{"compound": "orthorhombic TiSi2 (titanium disilicide)", "space_group": "Fddd", "system": "vacancy-mediated migration of palladium, substituting for Si, as a complex with a vacant Si site, axes ordered a < b < c", "method": "DFT (r2SCAN)", "Bader charge on Pd at the saddle point [e]": -0.88, "magnetic moment of Pd at the transition state [Bohr magnetons]": 0.0, "V_rel (saddle point) [Å3]": 8.4, "d_min(Pd-Si) at the TS [Å]": 2.53, "d_min(Pd-Ti) at the TS [Å]": 2.63}